First-principles data

We ran r2SCAN+rVV10//rev-vdW-DF2 on the reaction CN* → C* + N* on Ir(211) (remark: not checked against measurements) and found that its reaction energy with each species adsorbed separately is -0.18 eV. When the reaction SnCl4(g) → SnCl3* + Cl* (dissociative adsorption) at two neighbouring atoms of a step's edge (bare Si and bare Si) on otherwise hydrogen-covered silicon (001)-(2×1) surface with SB steps in the nonrebonded configuration (4.73 nm² surface cell) is calculated with r2SCAN+rVV10 (remark: not checked against measurements), the E_rxn at the most stable site found (product vs. separated reactants) is -3.02 eV. When the reaction dmpd* → CH3C(CH2)CHC(CH2)CH2* + H* on Ru(10-15) (dmpd: 2,4-dimethylpentadienyl) is calculated with r2SCAN+rVV10//rev-vdW-DF2 (remark: not checked against measurements), the reaction energy with each species adsorbed separately is -0.17 eV. When the etch step (*O)3Si(CF3) + HF(g) + H2O(g) → (*O)2SiF(CF3) + *OH + H2O(g) (HF breaking the Si-O back bond, with H2O as the proton's relay) on α-cristobalite SiO2(101) surface with 4.9 single silanols/nm² (1.63 nm² surface cell) is calculated with HSE06-D3(BJ)//r2SCAN+rVV10 with a CCSD(T) cluster correction (remark: not checked against measurements; the product is barely a minimum), the ΔE (separated reactants → adsorbed products) is 0.37 eV. We ran rev-vdW-DF2//r2SCAN+rVV10 on the reaction H* + H* → H2(g) (recombinative desorption) at neighbouring atoms of two dimers in one row (Si-H and Ge-H) on otherwise uncovered Si0.5Ge0.5(001)-2×1, commensurate with the silicon lattice at −2.0% strain (2.36 nm² surface cell) (remark: not checked against measurements; one random arrangement of the alloy) and found that its energy of reaction to the separated products is 1.01 eV and its E_rxn, adsorbed final state, no desorption is 1.21 eV. We ran r2SCAN+rVV10//rev-vdW-DF2 on the reaction HCl* + O* → OH* + Cl* on Si-terminated tetragonal WSi2(112) (remark: not checked against measurements; the surface itself rearranges) and found that its reaction energy with each species adsorbed separately is -1.84 eV. When the etch step *TiBr2 + *Br → TiBr3(g) (the Ti is an adatom, and takes Br from the terrace) on Br-covered Ti(0001) (0.8 Br atoms per nm² on the terrace) (1.19 nm² surface cell) is calculated with RPBE//r2SCAN+rVV10 (remark: not checked against measurements; its electronic state is in doubt; other bonds change too; r2SCAN+rVV10's magnetism here may be an artefact), the energy of reaction to the adsorbed products, desorption energy not included is 0.22 eV. We ran optB88-vdW//rev-vdW-DF2 on the reaction AlCpCl* → AlCl* + (Cp)* on Al-terminated Al3Ta(110) (remark: this method puts whole depositions too far uphill) and found that its reaction energy with each species adsorbed separately is 0.47 eV. When the elementary step CHCN* → CH* + CN* on TiN(100) with mixed N/Ti termination is calculated with RPBE//rev-vdW-DF2 (remark: not checked against measurements), the reaction energy with each species adsorbed separately is 1.30 eV. We ran RPBE//rev-vdW-DF2 on splitting of MoH(CO)3* into co-products MoH(CO)2* and CO* on the (110) face of molybdenum (remark: this method puts whole depositions too far uphill) and found that its reaction energy with each species adsorbed separately is -0.38 eV. When CH3NHCH2CH2N(CH3)CH3_ads → CH3N(CH3)CH2CH2NCH3_ads + H_ads on silicon-terminated CoSi2(111) is calculated with RPBE//rev-vdW-DF2 (remark: not checked against measurements), the reaction energy with each species adsorbed separately is -0.05 eV. When the reaction CHCCHCHC* → CCHCHC* + CH* on Mo/Si-terminated tetragonal MoSi2(110) is calculated with rev-vdW-DF2 (remark: not checked against measurements), the reaction energy with each species adsorbed separately is -0.64 eV. When the reaction Rh(C2H4)(CO)2* → Rh(CO)2* + C2H4* on Rh(111) is calculated with r2SCAN+rVV10//rev-vdW-DF2 (remark: this method puts whole depositions too far uphill; the slab's lower magnetic state isn't used), the reaction energy with each species adsorbed separately is 0.13 eV. When the reaction (EtCp)* → cyclo[C(CHCH3)CHCHCHCH]* + H* on Al/Co-terminated CoAl(110) is calculated with optB88-vdW//rev-vdW-DF2 (remark: not checked against measurements), the reaction energy with each species adsorbed separately is -0.36 eV. When the elementary step SiI2CH2CHCH2* → CH2CHCH2* + SiI2* on CoSi(100) with mixed Co/Si termination is calculated with rev-vdW-DF2 (remark: not checked against measurements; a pose with a barely broken bond is lower), the reaction energy with each species adsorbed separately is -0.34 eV. We ran RPBE//rev-vdW-DF2 on SiH2CH3* dissociation to SiHCH3* + H* on Si-terminated PtSi(011) (cell axes ordered b < a < c) (remark: not checked against measurements) and found that its reaction energy with each species adsorbed separately is -0.13 eV. We ran RPBE//rev-vdW-DF2 on TaF5_ads → TaF4_ads + F_ads on silicon-terminated TaSi2(10-12) (remark: this method puts whole depositions too far uphill) and found that its reaction energy with each species adsorbed separately is -0.35 eV. We ran HSE06-D3(BJ)//r2SCAN+rVV10 on the reaction MoCl5 → MoCl4* + Cl* at a full inhibitor layer of 3-hexyne (bound by hexyne + H* → C6H11*; 2.7 per nm²) on OH-terminated amorphous TiO2 (4.1 OH nm⁻²) (1.46 nm² supercell) (remark: not checked against measurements; one patch of a glass that a learned potential made) and found that its energy of the adsorbed products relative to the separated reactants is -0.93 eV. When N(CH3)3(ads) → CH3N(CH2)CH3(ads) + H(ads) on NiAl(110) with mixed Al/Ni termination is calculated with optB88-vdW//rev-vdW-DF2 (remark: not checked against measurements), the reaction energy with each species adsorbed separately is 0.58 eV. We ran ωB97M-V//r2SCAN+rVV10 on the etch step *OH + *OH → *O + H2O(g) (H2O forming from OH and a neighbouring OH; once the site has reacted with 2 HCl) on a-HfO2 surface, no adsorbates (1.19 nm² surface cell) (remark: not checked against measurements; one patch of a glass that a learned potential made; other bonds change too; the initial surface may have a lower form) and found that its reaction energy to the separated products, at the best site found is 1.31 eV. When the etch step (*N)2SiF2 + HCOOH(g) → (*N)SiF2(OCHO) + *NH (HCOOH breaking the Si-N back bond; once the site has reacted with 1 HF; the site also has a dative bond to *NH2) on β-phase Si3N4 (0001) surface functionalized with NH2 at 6.0 groups/nm² and NH at 6.0 groups/nm² (1.50 nm² surface cell) is calculated with HSE06-D3(BJ)//r2SCAN+rVV10 (remark: not checked against measurements; other bonds change too), the ΔE_rxn from isolated reactants to product is -0.63 eV and the reaction energy E_rxn of product formation at the best site located, referenced to infinitely separated reactants is -0.95 eV. When the reaction Ti-O + H2O → Ti-OH + H-O of one molecule with one Ti-O bond in amorphous phase of SrTiO3 (one 1.96 Å bond screened for low product energy, nearest neighbours 5 O for the attacked Ti and 2 Ti plus 1 Sr for the leaving O, whose remaining bonds lie 103° and 121° from this one) is calculated with r2SCAN+rVV10 (remark: this method missed its lab check on reaction energies; a learned potential made the glass; other bonds change too; the search is unsure in glasses with a metal; the attacked bond doesn't fully break), the ΔE_rxn (vs. free molecule + empty glass, negative = favourable) is -1.39 eV. We ran RPBE//rev-vdW-DF2 on the reaction CHC* → CH* + C* on Si-terminated C49-TiSi2(021) (axes a < c < b) (remark: not checked against measurements) and found that its reaction energy with each species adsorbed separately is -0.62 eV. We ran rev-vdW-DF2 on the reaction Si(CH3)2(N(C(CH3)(NCH(CH3)2))(CH(CH3)2))* → iPr-amd* + Si(CH3)2* on Cu(111) (iPr-amd: N,N'-diisopropylacetamidinate) (remark: not checked against measurements) and found that its reaction energy with each species adsorbed separately is 0.37 eV.